Computed values

| formula | case | functional | remark | result |
|---|---|---|---|---|
| gamma-MoNi3 | after r2SCAN structural relaxation, unit cell with a < c < b | HSE06 + Boltzmann transport with a constant mean free path | the same calculation in r2SCAN missed its lab check; a component's sign depends on the scattering that is assumed; so anisotropic that a polycrystal's value can lie far from the mean | ordinary low-field Hall coefficient R_H for B ∥ a at 295 K (negative for electrons) 0.305 ×10⁻¹⁰ m³/C; ordinary R_H at 295 K (H ∥ b, low-field limit, negative if electron-like) 1.21 ×10⁻¹⁰ m³/C; low-field ordinary Hall coefficient R_H at 295 K for B ∥ c -0.008 ×10⁻¹⁰ m³/C; ordinary ⟨R_H⟩ (295 K, B → 0, orientation average) 0.503 ×10⁻¹⁰ m³/C |
| breakdown of RhCl(PF3)* into RhCl* and PF3* on an Rh(111) surface carrying a preadsorbed I layer of 4.0 atoms per nm² | simulation cell of 1.01 nm² in the surface plane | r²SCAN+rVV10//rev-vdW-DF2 | this method puts whole depositions too far uphill; the slab's lower magnetic state isn't used | ΔE of reaction with adsorbates at infinite separation -0.32 eV |